[r2SCAN meta-GGA] zirconium impurity at the (20-21)[1-210] symmetric tilt boundary in hexagonal close-packed ruthenium, substitutional at the most compressed Ru site, one solute per 0.72 nm² (remark: this method missed its lab check): segregation energy from a substitutional site in bulk Ru (negative if bound) = 0.16 eV